| formula | system | method | remark | solution energy (taking up monoclinic NbON and giving off monoclinic HfO2) [eV per Nb] | change in vacuum-level discontinuity on dopant incorporation (surface near the dopants minus remote surface) [eV] |
|---|---|---|---|---|---|
| a free-standing (101) film of 6 cation layers cut from tetragonal (P42/nmc) HfO2 | indexed on a 3.6 × 3.6 × 5.2 Å cell, bare, doped with 1 Nb for Hf and 1 N for O per 45 Å² cell, dopants in the outermost cation layer | r2SCAN on r2SCAN+rVV10 geometries | not checked against measurements; the doped film is only metastable | 0.217 | -0.09 |